Formula, Space group, Functional, Distance to the next valence band [eV]
SnCdRb2Br6, R-3, r2SCAN+rVV10, 1.28
LuBa3B9O18, P63/m, r²SCAN, 0.00